| Formula | Space group | Method | Remark | abs(ΔE_RPA) between FM and the lowest-lying non-FM ordering [meV per magnetic atom] |
|---|---|---|---|---|
| calcium aluminum chromium oxide (Ca2AlCrO5) | Ima2 | derived from the RPA on the spins' coupling (on r2SCAN+U's orbitals) | - | 85 |
| CrGaO6Te | P42nm | derived from the RPA on the spins' coupling (on r2SCAN+U's orbitals) | too small to rank the orders | 1.2 |